compound; case; theory; mean Bader charge of N [e]
wurtzite AlN with Zr on 6.25% of the cation sites and compensating vacancies on 2.08% of the cation sites; (0001) film at +1% biaxial strain, one quasi-random Al44Zr3N48 cell; r2SCAN+rVV10; -2.44